DFT results

| formula | symmetry | theory | width of the hyperbolic region [eV] | avg. Im ε_inter for λ from 800 to 2500 nm |
|---|---|---|---|---|
| tetragonal ordered Hf₀.₂₅Zr₀.₅Ti₀.₂₅ | I-4m2, No. 119 | r²SCAN | 0.00 | 40 |
| Ba2Pd6InSi | R-3m | r²SCAN | 0.00 | 35 |
| Hf5NbIn2 | I4/mmm | r²SCAN | 0.00 | 30 |
| Ca3Ag3SiP2 | P-62m | r²SCAN | 0.06 | 7.1 |
| orthorhombic CaPd₃Au | Imma, No. 74 | r²SCAN | 0.00 | 27 |
| trigonal Mg₆Ag₁₀Zn | P-31m, No. 162 | r²SCAN | 0.00 | 30 |
| tetragonal HoCu₂Ge₂ | I4/mmm, No. 139 | r²SCAN | 0.00 | 27 |
| hexagonal HfAuZn | P6₃/mmc, No. 194 | r²SCAN | 0.00 | 23 |
| monoclinic LaPdAuSn₂ | P2₁/m, No. 11 | r²SCAN | 0.00 | 24 |
| orthorhombic Ti₄PdCu | Cmmm, No. 65 | r²SCAN | 0.00 | 38 |
| monoclinic Cu₈Ga₂Al | C2/m, No. 12 | r²SCAN | 0.00 | 25 |
| orthorhombic Cu₄Ge | Imma, No. 74 | r²SCAN | 0.00 | 38 |
| rhombohedral Ba₄Au₃ | R-3m, No. 166 | r²SCAN | 0.00 | 29 |
| tetragonal Y₂ScMg₃ | P4/mmm, No. 123 | r²SCAN | 0.00 | 21 |
| hexagonal Sc₆NiIn₂ | P-62m, No. 189 | r²SCAN | 0.00 | 24 |
| tetragonal MgPt₅Ga | P4/mmm, No. 123 | r²SCAN | 0.00 | 41 |
| orthorhombic Fe₂Al | Cmcm, No. 63 | r²SCAN | 0.00 | 36 |
| tetragonal Ti₂WFe | P4/mmm, No. 123 | r²SCAN | 0.00 | 49 |
| orthorhombic BaRhIn | Pnma, No. 62 | r²SCAN | 0.00 | 29 |
| hexagonal ErPdPb | P-62m, No. 189 | r²SCAN | 0.13 | 30 |
| orthorhombic ScPdAl₂ | Cmcm, No. 63 | r²SCAN | 0.00 | 31 |
| orthorhombic PtAuInTe₃ | Cmcm, No. 63 | r2SCAN+rVV10 | 0.00 | 46 |
| monoclinic Sr₃Cu₂Ag₄ | C2/m, No. 12 | r²SCAN | 0.00 | 18 |
| monoclinic Au₆InGe₂ | C2/m, No. 12 | r²SCAN | 0.00 | 67 |
| trigonal Rb₃Ag₂MgBr₉ | P-3m1, No. 164 | r2SCAN+rVV10 | 0.00 | 8.5 |
| tetragonal Ti₂PdAu | P4/mmm, No. 123 | r²SCAN | 0.00 | 39 |
| trigonal Y₃MgAl₈ | P3m1, No. 156 | r²SCAN | 0.00 | 49 |
| orthorhombic Rh₄Pt | Immm, No. 71 | r²SCAN | 0.00 | 61 |
| rhombohedral BaNiCuGe | R3m, No. 160 | r²SCAN | 0.13 | 25 |
| orthorhombic MnCuSb₂ | Amm2, No. 38 | r²SCAN | 0.00 | 37 |
| LaPdGeSi | Cmcm | r²SCAN | 0.00 | 24 |
| tetragonal Mg₅CuGa₄ | P4/mmm, No. 123 | r²SCAN | 0.00 | 45 |